Calculated properties

- KNaTiF6 (P312, No. 149), +3% biaxial strain in the (10-10) plane: MS1 computed Eg (direct) 5.720 eV
- PdIrGeSi (P4mm, No. 99): HSE06 hybrid DFT mean atomic volume 14.9 Å^3/atom
- TaAsP (P4/nmm): r2SCAN meta-GGA c-axis resistivity–mean free path product 27.13 10⁻¹⁶ Ω m²
- Al2S2Te (I41md, No. 109): PET-MAD-S 1.6 (machine-learned potential) bulk modulus K 32 GPa
- Cd5ZnSSe5 (R3), +0.5% biaxial strain in the (0001) plane: Stillinger-Weber (force field) mean atomic volume 26.5 Å^3/atom
- LaTiCu2Ga (I-4m2): HSE06 hybrid DFT bulk modulus K 86 GPa
- VMoP2 (Imm2, No. 44): HSE06 hybrid DFT density of states within about 0.2 eV of the Fermi energy 0.403 states/eV per atom, mean Fermi velocity ⟨vF⟩ 4.747 10⁵ m/s
- Mg2Cd5S7 (R3m, No. 160): DFT (PBEsol) mean atomic volume 24.1 Å^3/atom
- Ta4InGeN2 (P-6m2, No. 187): r2SCAN meta-GGA electron-phonon resistivity at 300 K 68.2 micro-ohm cm
- Ba2TiSnO6 (Amm2, No. 38): DFT (PBEsol) computed Eg (direct) 2.644 eV
- Cs2PoI6 (I4/m, No. 87), +4.5% biaxial strain in the (001) plane, other dimensions held: DFT (PBEsol) computed Eg (direct) 1.847 eV
- Mn3Mg2STe4 (R3m): r2SCAN+rVV10 (remark: not the ground state) net spin moment 1.50 μ_B/atom